Calculations on Ga3CuP2S2 in P-4m2, tetragonal with PET-OMat-S (machine-learned potential) yield an elastic stiffness coefficient c44 of 53.57 GPa, a ν_VRH of 0.265, a longitudinal acoustic velocity (polycrystalline average) of 5.592 km s⁻¹, a shear sound speed (polycrystalline) of 3.164 km s⁻¹ and an elastic Debye temperature θ_D of 385.9 K.
With PET-OMat-S (machine-learned potential), we obtain for InPd6Sb in P-6m2, hexagonal an elastic stiffness coefficient c44 of 29.11 GPa, a ν_VRH of 0.370, a longitudinal acoustic velocity (polycrystalline average) of 4.267 km s⁻¹, a shear sound speed (polycrystalline) of 1.940 km s⁻¹ and an elastic Debye temperature θ_D of 255.8 K.
Calculations on CaLaPdAu in F-43m with DFT-PBEsol yield an elastic stiffness coefficient c44 of 23.79 GPa, a ħω_p (directional average) of 4.862 eV, a directionally averaged resistivity–mean free path product of 12.42 10⁻¹⁶ Ω m², a ν_VRH of 0.350, a longitudinal acoustic velocity (polycrystalline average) of 3.470 km s⁻¹ and a shear sound speed (polycrystalline) of 1.665 km s⁻¹.
Calculations on Ga4P2AsSb in P3m1, trigonal with PET-OMat-S (machine-learned potential) yield an elastic stiffness coefficient c44 of 29.83 GPa, a ν_VRH of 0.260, a theoretical Vickers hardness (H_v, empirical model) of 5.137 GPa, a longitudinal acoustic velocity (polycrystalline average) of 4.726 km s⁻¹, a shear sound speed (polycrystalline) of 2.692 km s⁻¹ and an elastic Debye temperature θ_D of 309.9 K.
With DFT-PBEsol, we obtain for Ga7P4Sb3 in R3m, rhombohedral an elastic stiffness coefficient c44 of 34.60 GPa, a ν_VRH of 0.249, a theoretical Vickers hardness (H_v, empirical model) of 5.990 GPa, a longitudinal acoustic velocity (polycrystalline average) of 4.913 km s⁻¹, a shear sound speed (polycrystalline) of 2.840 km s⁻¹ and an elastic Debye temperature θ_D of 327.4 K.
With PET-OMat-S (machine-learned potential), we obtain for In5P4Sb in I-4, tetragonal an elastic stiffness coefficient c44 of 37.72 GPa, a ν_VRH of 0.267, a theoretical Vickers hardness (H_v, empirical model) of 4.302 GPa, a longitudinal acoustic velocity (polycrystalline average) of 4.310 km s⁻¹, a shear sound speed (polycrystalline) of 2.430 km s⁻¹ and an elastic Debye temperature θ_D of 264.4 K.
With PET-MAD-S 1.6 (machine-learned potential), we obtain for InGa3As3Sb in P3m1 an elastic stiffness coefficient c44 of 27.30 GPa, a ν_VRH of 0.260, a theoretical Vickers hardness (H_v, empirical model) of 4.966 GPa, a longitudinal acoustic velocity (polycrystalline average) of 4.329 km s⁻¹, a shear sound speed (polycrystalline) of 2.467 km s⁻¹ and an elastic Debye temperature θ_D of 276.4 K.
With DFT-PBEsol, we obtain for HgNiRhCd in F-43m, cubic an elastic stiffness coefficient c44 of 85.27 GPa, a ν_VRH of 0.363, a longitudinal acoustic velocity (polycrystalline average) of 4.153 km s⁻¹, a shear sound speed (polycrystalline) of 1.924 km s⁻¹ and an elastic Debye temperature θ_D of 259.1 K.